HSE06 on r2SCAN geometries gives MgZnO2 (Pmc21) with Hf on 6.25% of the Mg sites (1.3×10²¹ cm⁻³) (ordered alloy, periodic array of neutral dopants, at the undoped r2SCAN lattice, no spin-orbit coupling) (remark: this method missed its lab check) a rise of the absorption edge (undoped host with as many electrons in rigid bands) of 1.617 eV, an optical effective mass (undoped host with as many electrons in rigid bands) of 0.575 m_e and a unscreened plasma energy (undoped host with as many electrons in rigid bands) of 2.52 eV. TASK on r2SCAN geometries predicts that S-substituted GaSb (F-43m, 3.12% S occupancy on the Sb site, 5.5×10²⁰ cm⁻³) (ordered neutral dopants, r2SCAN+rVV10 lattice parameters of the pristine host, spin-orbit coupling neglected) (remark: the same calculation in HSE06 missed its lab check) has a rise of the absorption edge (undoped host with as many electrons in rigid bands) of 0.606 eV, an optical effective mass (undoped host with as many electrons in rigid bands) of 0.176 m_e and a unscreened plasma energy (undoped host with as many electrons in rigid bands) of 2.08 eV. LAK on r2SCAN geometries predicts that Zn2SnO4 (P4122) with Hf at 3.12% of the Zn positions and a dopant density of 7.7×10^20 cm^-3 (ordered array of neutral impurities, 6 nearest-neighbor O, pure host's r2SCAN lattice, spin-orbit coupling neglected) (remark: the same calculation in HSE06 missed its lab check) has a rise of the absorption edge (undoped host with as many electrons in rigid bands) of 1.357 eV, an optical effective mass (undoped host with as many electrons in rigid bands) of 0.466 m_e and a unscreened plasma energy (undoped host with as many electrons in rigid bands) of 2.14 eV. r2SCAN gives ZnTe (space group F-43m) doped with Li to 1.1×10²¹ cm⁻³ (6.25% substitution of Zn) (ordered neutral dopants, r2SCAN+rVV10 lattice parameters of the pristine host, spin-orbit coupling neglected) (remark: the same calculation in HSE06 missed its lab check) a rise of the absorption edge (undoped host with as many holes in rigid bands) of 0.454 eV, an optical effective mass (undoped host with as many holes in rigid bands) of 0.543 m_e and a unscreened plasma energy (undoped host with as many holes in rigid bands) of 1.68 eV. HSE06 on r2SCAN geometries gives Si-doped Zn2SnO4 (P4122), 6.25% Si_Zn, 1.5×10²¹ cm⁻³ (neutral dopants periodically arranged on sites of symmetry 2 with 4-fold oxygen coordination, undoped lattice constants from r2SCAN, SOC omitted) (remark: this method missed its lab check; another form is close in energy, and other methods may prefer it) a rise of the absorption edge (undoped host with as many electrons in rigid bands) of 1.940 eV, an optical effective mass (undoped host with as many electrons in rigid bands) of 0.567 m_e and a unscreened plasma energy (undoped host with as many electrons in rigid bands) of 2.74 eV. LAK on r2SCAN geometries gives GaAs (space group F-43m) doped with Sn to 1.4×10²¹ cm⁻³ (6.25% substitution of As) (neutral dopants in a periodic supercell, undoped r2SCAN lattice parameters, without SOC) (remark: the same calculation in HSE06 missed its lab check) a rise of the absorption edge (undoped host with as many holes in rigid bands) of 0.627 eV, an optical effective mass (undoped host with as many holes in rigid bands) of 0.453 m_e and a unscreened plasma energy (undoped host with as many holes in rigid bands) of 2.05 eV. TASK on r2SCAN+rVV10 geometries gives γ-InSe (R3m) with P on 2% of the Se sites (3.4×10²⁰ cm⁻³) (bulk layered crystal, periodic array of neutral dopants, site beside 3 In (in its layer's lower half, along z), at the undoped r2SCAN+rVV10 lattice, site symmetry 3m, no spin-orbit coupling) (remark: the same calculation in HSE06 missed its lab check; another form is close in energy, and other methods may prefer it) a rise of the absorption edge (undoped host with as many holes in rigid bands) of 0.466 eV, an optical effective mass (undoped host with as many holes in rigid bands) of 0.526 m_e and a unscreened plasma energy (undoped host with as many holes in rigid bands) of 0.944 eV. r2SCAN gives In2O3:I (Ia-3, 4.17% of O sites, [I] = 1.9×10²¹ cm⁻³) (neutral dopants in a periodic supercell, undoped r2SCAN lattice parameters, without SOC) (remark: the same calculation in HSE06 missed its lab check) a rise of the absorption edge (undoped host with as many electrons in rigid bands) of 1.716 eV, an optical effective mass (undoped host with as many electrons in rigid bands) of 0.463 m_e and a unscreened plasma energy (undoped host with as many electrons in rigid bands) of 2.38 eV. HSE06 on r2SCAN geometries gives GaAlAs2 (space group P-4m2) in which Be replaces 6.25% of the Al atoms (6.8×10²⁰ cm⁻³) (long-range-ordered alloy, regularly spaced neutral dopants, constrained to the pristine r2SCAN cell, no SO coupling) (remark: this method missed its lab check) a rise of the absorption edge (undoped host with as many holes in rigid bands) of 0.254 eV, an optical effective mass (undoped host with as many holes in rigid bands) of 0.470 m_e and a unscreened plasma energy (undoped host with as many holes in rigid bands) of 1.42 eV. LAK on r2SCAN geometries predicts that Mg-substituted GaSb (F-43m, 1.56% Mg occupancy on the Ga site, 2.7×10²⁰ cm⁻³) (ordered neutral dopants, r2SCAN+rVV10 lattice parameters of the pristine host, spin-orbit coupling neglected) (remark: the same calculation in HSE06 missed its lab check) has a rise of the absorption edge of 0.312 eV, an optical effective mass of the holes of 0.320 m_e and a unscreened plasma energy of 1.09 eV. TASK on r2SCAN+rVV10 geometries predicts that Cl-substituted γ-InSe (R3m, 3.12% Cl on the Se site, 5.3×10²⁰ cm⁻³) (bulk layered crystal, periodic array of neutral dopants, site bound to 3 In within the top half of its layer (z axis), at the pristine r2SCAN+rVV10 lattice, spin-orbit coupling not included) (remark: the same calculation in HSE06 missed its lab check) has a rise of the absorption edge (undoped host with as many electrons in rigid bands) of 0.831 eV, an optical effective mass (undoped host with as many electrons in rigid bands) of 0.398 m_e and a unscreened plasma energy (undoped host with as many electrons in rigid bands) of 1.36 eV. LAK on r2SCAN geometries gives N-substituted CdTe (F-43m, 1.56% N occupancy on the Te site, 2.3×10²⁰ cm⁻³) (ordered neutral dopants, r2SCAN+rVV10 lattice parameters of the pristine host, spin-orbit coupling neglected) (remark: the same calculation in HSE06 missed its lab check) a rise of the absorption edge of 0.022 eV, an optical effective mass of the holes of 0.631 m_e and a unscreened plasma energy of 0.702 eV.